Computed values

monoclinic PdGaTeO₆ in C2/c / DFT-r2SCAN / calculated band gap Eg: 0.39 eV
Yb3Co2H12 in P-3m1 / DFT-HSE06 / calculated band gap Eg: 1.28 eV
CoIn(BO3)2 in R-3 / r2SCAN+U / calculated band gap Eg: 2.96 eV
orthorhombic Pt₅Cu₂In in Pbam / DFT-r2SCAN / calculated band gap Eg: 0.00 eV
tetragonal HfNb₃Mn₄ in P4/mmm / DFT-r2SCAN / calculated band gap Eg: 0.00 eV
rhombohedral InSnBr₃ in R3̄ / DFT-HSE06 / calculated band gap Eg: 2.94 eV
monoclinic LiErIn₂Cl₆ in P2₁/c / r2SCAN+rVV10 (remark: 4f levels left out) / calculated band gap Eg: 3.70 eV
monoclinic Tl₃Pr₂TbS₆ in C2/m / DFT-HSE06 (remark: 4f levels left out) / calculated band gap Eg: 2.17 eV
orthorhombic Sr₂BiMnSe₅ in Cmc2₁ / DFT-HSE06 / calculated band gap Eg: 0.00 eV
rhombohedral YPt₄CuAl₂ in R3̄m / DFT-r2SCAN / calculated band gap Eg: 0.00 eV
monoclinic Rb₂TcCl₄F₂ in C2/m / DFT-HSE06 / calculated band gap Eg: 3.22 eV
monoclinic CsAmW₂O₈ in C2/c / DFT-HSE06 / calculated band gap Eg: 3.33 eV
orthorhombic Nb₈Ir in Fmmm / DFT-r2SCAN / calculated band gap Eg: 0.00 eV
triclinic SrCuZn(PO₄)₂ in P1̄ / DFT-HSE06 / calculated band gap Eg: 4.25 eV
hexagonal TiTaSnC in P6̄m2 / DFT-r2SCAN / calculated band gap Eg: 0.00 eV
monoclinic GaVO₃ in P2₁/m / DFT-HSE06 / calculated band gap Eg: 3.41 eV
rhombohedral Pb₈Y₆OF₃₂ in R3̄ / DFT-HSE06 / calculated band gap Eg: 5.62 eV
rhombohedral MgNpCl₆ in R3̄ / DFT-HSE06 / calculated band gap Eg: 3.36 eV
orthorhombic Rb₂SrBr₄ in Pbam / DFT-HSE06 / calculated band gap Eg: 5.46 eV
monoclinic RbFeVSe₃ in P2₁/m / DFT-r2SCAN / calculated band gap Eg: 0.00 eV
triclinic C₁₃H₁₁ClN₂O₂ in P1̄ / DFT-HSE06 / calculated band gap Eg: 2.50 eV
orthorhombic Ag₂BiGaS₄ in Pmn2₁ / DFT-HSE06 / calculated band gap Eg: 1.91 eV
orthorhombic LaBrCl in Cmcm / DFT-HSE06 / calculated band gap Eg: 0.00 eV
tetragonal TlInCl₂ in P4mm / DFT-HSE06 / calculated band gap Eg: 2.75 eV
orthorhombic Rh₂IrIn₃ in Cmmm / DFT-r2SCAN / calculated band gap Eg: 0.00 eV
orthorhombic La₂Ir₅Cu₅ in Pmmm / DFT-r2SCAN / calculated band gap Eg: 0.00 eV
NiTe5 in Cmmm / r2SCAN+rVV10 / calculated band gap Eg: 0.00 eV
orthorhombic LaYMg₃ in Imma / DFT-r2SCAN / calculated band gap Eg: 0.00 eV
monoclinic Na₂MnTe₃ in C2/m / DFT-HSE06 / calculated band gap Eg: 0.00 eV
tetragonal Ca₂Ru₂GeSi in P4mm / DFT-HSE06 / calculated band gap Eg: 0.00 eV
K2CuAuBr6 in I4/mmm / DFT-HSE06 / calculated band gap Eg: 0.61 eV
monoclinic Be₂ICl₃ in Cm / r2SCAN+rVV10 / calculated band gap Eg: 5.83 eV